Formula & Space group & Case & Theory & Result \\
\hline
BaMg₂Si₂ (103) surface & No. 139 & terminated by Mg over Si & r²SCAN & outer atoms move out from slab middle (Mg) -0.17 Å \\
BiCu₃Se₄ (001) surface & No. 121 & terminated by a half layer of Cu over 2 Se & r²SCAN & outer atoms move out from slab middle (Cu) -1.24 Å \\